Computed values

Task: estimate the DFT (r2SCAN) result for Nb at the Σ11 (113)[1$\bar{1}$0] symmetric tilt grain boundary of fcc Cu (Γ = 1/0.85 atoms/nm²) (remark: only its sign was checked against measurements).
Answer: Rice-Wang change in cleavage work per impurity atom (negative when embrittling), impurity at its minimum-energy site on either cleaved surface 0.01 eV and areal change in separation energy caused by the solute, for the most favorable site on either fracture surface 0.00 J/m^2